Simulation summary

Q: What does HSEsol give for hcp Dy [P63/mmc] (remark: 4f moments left out)?
A: The Dy spin moment is 0.36 μ_B.
Experimentally, it has an ordered moment of 10 μB (hcp, for Dy, approximate).